Calculated properties

r2SCAN run on wurtzite GaN, defect pair of boron incorporated on the gallium sublattice and interstitial beryllium (B_Ga–Be_i), charge 0, C1 but nearly Cs symmetry, local vibrational mode: the 13th highest of 13, in a phonon gap (remark: its lab check passed, but had no case like this) finished: isotope shift of the harmonic wavenumber (¹⁰B in place of ¹¹B at the defect's B) = 1.1 cm-1
PBEsol on r2SCAN+rVV10 geometries run on a free-standing (111) film of 5 cation layers cut from polar orthorhombic (Pca21) HfO2, polar axis c, with 2 × (O replaced by 2 F) on each face per 45 Å² cell (remark: not checked against measurements; includes the effect of the field from its faces' net charge) finished: excess energy per surface area (mean of both faces, relative to the crystal and free HF and H2O at 0 K) = 0.034 J/m², energy relative to the bulk monoclinic (P21/c) phase and free HF and H2O at 0 K = 69.6 meV per cation
binary-encounter-Bethe (BEB) theory on G0W0 levels//ωB97X-D3(BJ) run on gaseous SeH(iPr), name: hydrido(isopropyl)selenium (remark: not checked against measurements) finished: electron energy at the peak of the ionization cross section = 66 eV
PBEsol run on phosphorus substituted on a Si site at the CSL interface between C54-type TiSi2(001) and Ta-terminated WC-type TaN(0001), one solute atom in 1.38 nm², cells matched 7:19 at the surfaces, in-plane twist 4.2°, TaN strains -1.2% and -1.8%, abc setting ordered shortest to longest (remark: the same calculation in r2SCAN missed its lab check; an idealized interface, with no sites tried inside the TaN; the conductor would break within itself first) finished: Rice-Wang change in the work of separation per solute atom (negative if embrittling) (solute on the TaN fracture surface) = -0.33 eV
PBEsol run on Al in Fm-3m, randomly placed Rh atoms on Al sites, 2.9 per 100 lattice sites finished: density of states at the Fermi level = 0.39 states/(eV atom)
HSE06 ΔSCF on r2SCAN+rVV10 geometries run on ZnO(0001) (wurtzite, hydroxylated, 5.6 bridging OH/nm²), surface Zn atom (bonded to 4 O; 1.3 Å below the adsorbate-free surface's top heavy atom) beside intact adsorbed trisilylamine, surface concentration Γ = 0.92 nm⁻² (remark: its lab check passed, but had no case like this; the slab has an unscreened polarization field; the slab's own field lowers the top's lines by roughly 0.2 eV against the substrate's; its calibration, in a metal, may not carry over; at best metastable, as a reacted form is lower; a bond of the surface opens) finished: core-level Zn 2p3/2 binding energy (from the vacuum level of the adsorbate-free surface, calibrated to one measured line) = 1024.35 eV
TASK run on O vacancy with extra NH, near the a-HfO2/a-In2O3 interface, 0.6 angstroms inside the In2O3 (amorphous) from interface 1 (remark: one site in one model; a metastable level in HSE06; the glass itself may hold the carrier; the passivant doesn't stay bonded at the defect; the defect moves or rebonds away from this site; includes a wider rearrangement of the stack; the same calculation in HSE06 missed its lab check) finished: transition level above valence band of amorphous In2O3 (+5/+4) = 1.12 eV, transition level above valence band of amorphous In2O3 (+4/+3) = 0.48 eV
rev-vdW-DF2 run on SiH3N(CH3)2* → N(CH3)2* + SiH3* step on Si-terminated C54 TiSi2(111) at an Cl pre-coverage of 10.3 nm⁻², cell cross-section 1.36 nm^2 (remark: this method missed its lab check on clean surfaces' barriers; the layer has a lower arrangement that the search missed; the barrier may be too high, as the path starts above the reactants' lowest state; the surface itself rearranges; counts from the reactant's rearranged layer; the top may be too high, as its layer is in a higher form than the reactant's; may include a further rebuilding of the surface; DFT didn't follow the whole path; it binds differently on the clean surface; the clean surface's value is doubtful) finished: energy of the transition state less that on the clean surface, both relative to the gas = 2.90 eV